Simulation summary

Task: estimate the r2SCAN result for cubic WIr₇ (Fm3̄m, no. 225).
Answer: calculated band gap 0.0 eV

Q: What does optB88-vdW give for tetragonal Fe₃PtNi₁₂ (P4/mmm, no. 123)?
A: The density of states within about 0.4 eV of the Fermi level is 1.071 states/eV per atom, the spin polarisation near the Fermi level is -50.50 % and the largest spin moment on one atom is 2.834 μB.

Task: estimate the PET-MAD-S 1.6 (machine-learned potential) result for rhombohedral CsIH₆ (R3̄m, no. 166).
Answer: shear modulus (Hill average) 3.13 GPa, Young's modulus (Hill average) 7.83 GPa and Poisson's ratio (Hill average) 0.250

Task: estimate the LDA result for orthorhombic AgCd₂GaO₄ (Ama2, no. 40).
Answer: calculated band gap 0.0 eV